monoclinic NbMgCaO4F [C2/c, #15] was studied in r²SCAN, where its hole mass (at 11° from the normal to the bc plane) equals 2.5 m_e, its hole mass (at 11° from c) equals 10 m_e and its hole mass (along b) equals 17 m_e.

Within r²SCAN+rVV10, monoclinic RuCdRbCl6 [C2, #5] is found to have a mean Bader charge (Rb) of 0.89 e, a mean Bader charge (Cd) of 1.21 e, a mean Bader charge (Ru) of 1.24 e and a mean Bader charge (Cl) of -0.56 e.

Rb2CaCeO4 [P2/m] was studied in r²SCAN, where its field gradient Vzz (Ca) equals 3.34 ×10²¹ V/m², its field gradient's asymmetry (Ca) equals 0.28, its quadrupole coupling size (Ca) equals 3.29 MHz, its highest NQR line (Ca) equals 0.700 MHz, its field gradient Vzz (Ce) equals 22.4 ×10²¹ V/m² and its field gradient's asymmetry (Ce) equals 0.25.

Within r²SCAN, tetragonal Ga8MnZr2 [P4/mmm, #123] is found to have a shear modulus of 47.0 GPa, a Young's modulus of 122 GPa, a Poisson ratio of 0.30, a density of 7.16 g/cm³, a hydrostatic bulk modulus of 98.7 GPa and a universal anisotropy index of 0.13.

monoclinic TlGeIBr2 [Cm, #8] was studied in r²SCAN+rVV10, where its distance to the next valence band equals 1.80 eV.

ZrPt2Zn [Fm-3m] was studied in r²SCAN, where its states at Fermi level with spin-orbit coupling equals 0.46 per eV per atom and its cohesive energy with spin-orbit coupling equals 5.21 eV/atom.

AgAuSe4 [P2/c] was studied in HSE, where its calculated least direct gap equals 1.34 eV, its calculated band gap with spin-orbit coupling equals 0.59 eV and its calculated least direct gap with spin-orbit coupling equals 1.35 eV.

trigonal IrScBaO6 [P312, #149] was studied in r²SCAN, where its bulk over shear modulus equals 2.77, its longitudinal sound speed equals 4.73 km/s, its transverse sound speed equals 2.34 km/s, its mean sound speed equals 2.62 km/s, its Debye temperature equals 312 K and its minimum lattice thermal conductivity equals 0.84 W/(m K).